Sc2HfNiCu2Al3 in Amm2, No. 38
functional: DFT (r2SCAN)
formation energy: -0.55 eV/atom

TaW2Mo5 in P42/mmc, No. 131
functional: hybrid DFT (HSE06)
remark: doubtful: it includes the strain energy of another functional's geometry
formation energy: -0.08 eV/atom

InSbSe2 in R3m, No. 160
functional: r2SCAN+rVV10
formation energy: -0.30 eV/atom

VPtSe3Te in C2/m, No. 12
functional: SOGGA
remark: doubtful: it includes the strain energy of another functional's geometry
formation energy: -0.38 eV/atom

PbCd4S5 in R3m
functional: TPSS
remark: doubtful: it includes the strain energy of another functional's geometry
formation energy: -0.54 eV/atom

W2AlInS8 in C2/m, C2/m order with 0% unlike pairs
functional: SevenNet-0 (machine-learned potential)
formation energy: -0.55 eV/atom

AgSnCl3 in P1, No. 1
functional: DFT (PBEsol)
formation energy: -0.77 eV/atom

TaReGe in P-62m, No. 189
functional: PET-OMat-S (machine-learned potential)
formation energy: -0.14 eV/atom

BaGaP2O8 in C2/m, No. 12
functional: DFT (r2SCAN)
formation energy: -2.51 eV/atom

Zn2SeS in P-4m2, No. 115
functional: DFT (LDA)
formation energy: -0.77 eV/atom

Ti2MoPd in P4/mmm, No. 123
functional: RPA@r2SCAN
formation energy: -0.40 eV/atom

double perovskite Ba2ZnMoO6
functional: DFT (PBEsol)
formation energy: -2.48 eV/atom

La2Pd4Pt2Ga in C2/m, No. 12
functional: DFT (PBEsol)
formation energy: -0.85 eV/atom

Co3CuO in Pm-3m, No. 221
functional: DFT (PBEsol)
formation energy: -0.07 eV/atom

PbMg2SeTe2 in P3m1
functional: MS2
remark: doubtful: it includes the strain energy of another functional's geometry
formation energy: -0.73 eV/atom

TaNiGe in Imm2, No. 44
functional: hybrid DFT (HSE06)
remark: doubtful: it includes the strain energy of another functional's geometry
formation energy: -0.43 eV/atom

ScBN2 in P3m1
functional: DFT (r2SCAN)
formation energy: -0.82 eV/atom

Au2ZnSiS3Se in Cm, No. 8
functional: PBEsol+D3(BJ)
remark: doubtful: it includes the strain energy of another functional's geometry
formation energy: -0.27 eV/atom

Co3Ni2AgIn2 in R3m, No. 160
functional: BEEF-vdW
formation energy: 0.25 eV/atom

Tl2Ni3Se4 in Fmmm, No. 69
functional: DFT (LDA)
remark: doubtful: it includes the strain energy of another functional's geometry
formation energy: -0.22 eV/atom

Sc3Pd2Hg in P4/mmm, No. 123
functional: PET-OMat-S (machine-learned potential)
formation energy: -0.74 eV/atom

Rh2Ir4In7Sn in Pm, No. 6
functional: DFT (PBEsol)
formation energy: -0.05 eV/atom

EuZnSbF in P4/nmm, No. 129
functional: DFT (PBEsol)
formation energy: -1.73 eV/atom

Co2NiGa in P4/mmm, No. 123
functional: hybrid DFT (HSE06)
formation energy: -0.30 eV/atom

Hf2Ni2GaBi in P-4m2, No. 115
functional: PET-OMat-S+D3(BJ) (machine-learned potential)
formation energy: -0.47 eV/atom

SrPdGa in P-62m, No. 189
functional: PET-OMat-S (machine-learned potential)
formation energy: -0.61 eV/atom

H4Pb2CuO4Br2 in P4mm, No. 99
functional: SevenNet-l3i5 (machine-learned potential)
formation energy: -0.98 eV/atom

Ba2C2Br in C2/c, No. 15
functional: hybrid DFT (HSE06)
remark: doubtful: it includes the strain energy of another functional's geometry
formation energy: -0.80 eV/atom

Hf2Ni3Si4 in P-3m1, No. 164
functional: RPA@r2SCAN
formation energy: -0.31 eV/atom

Ti2MnPt2CuSn2 in P-4m2, No. 115
functional: DFT (r2SCAN)
remark: doubtful
formation energy: -0.47 eV/atom

Ru2PtNiAl4 in P4mm
functional: LAK
remark: doubtful: it includes the strain energy of another functional's geometry
formation energy: -0.82 eV/atom

NiCu2 in Cmmm, No. 65
functional: PET-OMat-S (machine-learned potential)
formation energy: 0.02 eV/atom